Simulation summary

Formula  Case  Theory  Remark  Result
α-cristobalite SiO2(101) with 2.4 OSiMe3 and 2.4 OH per nm²  band of the Si-O stretch of O bonded to Hf and Si (mixed with the Hf-O stretch of O bonded to Hf and Si; one mode per cell) at the reacting site after the step O-H* + HfCl4 → O-HfCl3* + HCl, 1.6 nm² cell  rev-vdW-DF2  not checked against measurements; one of several forms of this termination; the product may have lower forms  integrated IR absorption intensity per cell, polarised along the surface normal 230 km/mol
clean (2 × 1) Si(001) surface  band of the rock of CH3 bonded to Ge (mixed with the scissor of GeH2 bonded to C and Si; the higher in wavenumber of 2 such; one mode per cell) at the reacting site after the step GeH3CH3(g) → GeH2CH3* + H* (at the two atoms of one dimer (bare Si and bare Si)), 2.4 nm² cell  r2SCAN+rVV10  not checked against measurements; the product may have lower forms  integrated IR absorption intensity per cell, polarised along the surface normal 1.9 km/mol
β-Si3N4(0001) with 6.0 NH2 and 6.0 NH per nm²  band of the Si-N stretch of NH2 bonded to Si (mixed with the motion of the slab's own bonds; 7 modes per cell) at the reacting site before the step N-H* + MoF6 → N-MoF5* + HF, 1.5 nm² cell  GGA-PBEsol  not checked against measurements; other bonds also changed, which the equation doesn't show; rough, from few k-points  integrated IR absorption intensity per cell, summed over both in-plane polarisations 570 km/mol
hydroxylated monoclinic ZrO2(001), with 7.5 bridging OH per nm²  band of the bend of OH bonded to two Zr (the 2nd highest in wavenumber of 4 such; one mode per cell) at the reacting site before the step O-H* + SiMe3(NMe2) → O-SiMe3* + HNMe2, 1.1 nm² cell  GGA-PBEsol  not checked against measurements  integrated IR absorption intensity per cell, polarised along the surface normal 25 km/mol
amorphous HfO2 with 6.7 OH per nm²  band of the antisymmetric Hf-O stretch of O bonded to two Hf (one mode per cell) at the reacting site before the step O-HfCl3* + H2O → O-HfCl2(OH)* + HCl (earlier: HfCl4 binds at O-H and loses Cl as HCl), 1.2 nm² cell  GGA-PBEsol  not checked against measurements; one small patch, and a learned potential made the glass; rough, from few k-points  integrated IR absorption intensity per cell, summed over both in-plane polarisations 920 km/mol